First-principles data

## trigonal Br6Cs2MnSr(10-10) surface (space group P-3m1, no. 164), 20.0-Å-thick slab
SOGGA results
electron affinity: 2.79 eV